DFT results

[DFT-PBEsol] HfV3Ga2N2 (P3m1): heat of formation = -0.92 eV atom⁻¹
[optB88-vdW] RbTaSI4 (C2): heat of formation = -1.33 eV atom⁻¹